We ran HSE03 on cubic AlN in F-43m and found that its calculated energy band gap is 4.30 eV. When it is measured, the band gap is 5.34 eV (zinc blende, indirect).
We ran PW91 on β-MoB and found that its calculated energy band gap is 0.00 eV. In the lab, it shows a band gap of 0 eV (β, metallic, no gap).